Calculated properties

rock-salt HfC [Fm-3m] by WC → N(E) within ~0.2 eV of E$_{F}$ 0.145 states/eV per atom
CsCl-type HfPt by RPBE → N(E) within ~0.2 eV of E$_{F}$ 0.820 states/eV per atom, Fermi velocity averaged over the Fermi surface 5.972 10⁵ m/s, VRH shear modulus G 32.23 GPa, polycrystalline Young's modulus (Hill) 90.92 GPa, second-order elastic constant C$_{11}$ 194.3 GPa, second-order elastic constant C$_{12}$ 156.3 GPa
Mg$_{2}$PdZn [#123], +0.5% uniaxial strain along [001] by revTPSS → N(E) within ~0.2 eV of E$_{F}$ 0.304 states/eV per atom
Al$_{2}$GaNAs$_{2}$ [#156] by PBE+D3(BJ) → N(E) within ~0.2 eV of E$_{F}$ 0.101 states/eV per atom
Ta$_{2}$W$_{3}$N$_{5}$ [#8], +3% biaxial strain in the (010) plane by LDA → N(E) within ~0.2 eV of E$_{F}$ 0.446 states/eV per atom
rock-salt cadmium selenide by PW91 (remark: doubtful) → N(E) within ~0.2 eV of E$_{F}$ 0.159 states/eV per atom
monoclinic Cr$_{3}$Se$_{4}$ [#12], +0.8% uniaxial strain along [010] by PBE → N(E) within ~0.2 eV of E$_{F}$ 0.329 states/eV per atom, electron spin polarization in an energy window around E$_{F}$ 81.97 %, max. atomic spin moment m$_{s}$ 3.379 Bohr magnetons, strain-induced change in total energy 0.327 meV per atom, uniaxial normal stress (compression negative) 0.715 GPa [experimental value: unstrained Cr3Se4 (C2/m): ordered moment = 4 μB (for Cr, 4.2 K, Cr I site)]
Mo3FeN4 [P2/m], +3% uniaxial strain along [010], other dimensions held by RPBE → N(E) within ~0.2 eV of E$_{F}$ 0.614 states/eV per atom, electron spin polarization in an energy window around E$_{F}$ -0.39 %, max. atomic spin moment m$_{s}$ 2.869 Bohr magnetons
RuCoNiGe$_{6}$ [#156], +1.8% shear strain between [1-100] and [0001] by PBEsol → N(E) within ~0.2 eV of E$_{F}$ 0.452 states/eV per atom, strain-induced change in total energy 0.633 meV per atom, shearing stress 0.678 GPa
AuPdGa2 [Fm-3m] by LDA+SOC → N(E) within ~0.2 eV of E$_{F}$ 0.301 states/eV per atom, Fermi velocity averaged over the Fermi surface 8.859 10⁵ m/s
BiTaSe4 [P-6m2], +3% biaxial strain in the (0001) plane, other dimensions held by r2SCAN → N(E) within ~0.2 eV of E$_{F}$ 0.778 states/eV per atom
rock-salt VN [Fm-3m] by PBE → N(E) within ~0.2 eV of E$_{F}$ 0.810 states/eV per atom
PtTe2 [P-3m1], +2% biaxial strain in the (10-10) plane by rev-vdW-DF2 → N(E) within ~0.2 eV of E$_{F}$ 0.419 states/eV per atom, strain-induced change in total energy 5.938 meV per atom, average in-plane stress (tensile positive) 1.733 GPa
CuIr [#123] by r2SCAN → N(E) within ~0.2 eV of E$_{F}$ 1.464 states/eV per atom, Fermi velocity averaged over the Fermi surface 3.508 10⁵ m/s
Ni3Sn-type La$_{3}$Al [#194] by r2SCAN → N(E) within ~0.2 eV of E$_{F}$ 1.108 states/eV per atom
L12 TiRh$_{3}$ by PBEsol → N(E) within ~0.2 eV of E$_{F}$ 0.877 states/eV per atom, Fermi velocity averaged over the Fermi surface 4.157 10⁵ m/s
Sr$_{2}$RuPbO$_{6}$ [#123] by r2SCAN (remark: doubtful) → N(E) within ~0.2 eV of E$_{F}$ 0.131 states/eV per atom, electron spin polarization in an energy window around E$_{F}$ -20.68 %, max. atomic spin moment m$_{s}$ 2.128 Bohr magnetons
NbW$_{3}$Se$_{8}$, two-dimensional (2D) nanosheet by GFN1-xTB (tight binding) → N(E) within ~0.2 eV of E$_{F}$ 0.515 states/eV per atom
Ti$_{2}$Mo$_{2}$CN [#119], at 3 GPa by PBE → N(E) within ~0.2 eV of E$_{F}$ 0.834 states/eV per atom
MoReS$_{4}$ [#187] by r2SCAN → N(E) within ~0.2 eV of E$_{F}$ 0.547 states/eV per atom
YSi2 [P6/mmm] by r2SCAN → N(E) within ~0.2 eV of E$_{F}$ 0.549 states/eV per atom, Fermi velocity averaged over the Fermi surface 7.431 10⁵ m/s
hcp ruthenium by r2SCAN+rVV10 → N(E) within ~0.2 eV of E$_{F}$ 0.748 states/eV per atom, Fermi velocity averaged over the Fermi surface 7.194 10⁵ m/s
VNbS$_{4}$ [#187] by r2SCAN → N(E) within ~0.2 eV of E$_{F}$ 0.459 states/eV per atom, max. atomic spin moment m$_{s}$ 1.098 Bohr magnetons
MoZrCN [#123], on the lattice of HfZrCN by r2SCAN → N(E) within ~0.2 eV of E$_{F}$ 0.535 states/eV per atom, Fermi velocity averaged over the Fermi surface 5.340 10⁵ m/s, VRH shear modulus G 138.1 GPa, polycrystalline Young's modulus (Hill) 337.3 GPa, second-order elastic constant C$_{11}$ 402.0 GPa, second-order elastic constant C$_{12}$ 103.6 GPa
CuZnAs [#216] by r2SCAN → N(E) within ~0.2 eV of E$_{F}$ 0.059 states/eV per atom
ZnCu$_{2}$P$_{2}$ [#139], on the lattice of LiCu2P2 by PBE+D3(BJ) → N(E) within ~0.2 eV of E$_{F}$ 0.296 states/eV per atom
GeInSbSe$_{4}$ [#119], on the lattice of GeBiSbSe4 by PBE (remark: doubtful) → N(E) within ~0.2 eV of E$_{F}$ 0.311 states/eV per atom
InNaO [#123], +1.5% biaxial strain in the (001) plane by PBEsol → N(E) within ~0.2 eV of E$_{F}$ 0.222 states/eV per atom, Fermi velocity averaged over the Fermi surface 5.350 10⁵ m/s, strain-induced change in total energy 1.990 meV per atom, average in-plane stress (tensile positive) 1.302 GPa
Pt3S2Se4 [C2/m] by LDA (remark: doubtful) → N(E) within ~0.2 eV of E$_{F}$ 0.171 states/eV per atom
ordered Zr$_{0.5}$Ti$_{0.5}$SSe [#164] by r2SCAN (remark: doubtful) → N(E) within ~0.2 eV of E$_{F}$ 0.165 states/eV per atom
HfTiCl6 [P312], at 3 GPa by vdW-DF-C09 → N(E) within ~0.2 eV of E$_{F}$ 0.660 states/eV per atom, electron spin polarization in an energy window around E$_{F}$ 98.37 %, max. atomic spin moment m$_{s}$ 1.304 Bohr magnetons
HfTaTe4 [P2/m] by r2SCAN → N(E) within ~0.2 eV of E$_{F}$ 0.481 states/eV per atom